- orthorhombic NiIrGeSi (Pmn21), +3% shear strain between [010] and [001]: MACE-MPA-0 (machine-learned potential) energy relative to the unstrained cell 4.265 meV/atom, shear stress 3.201 GPa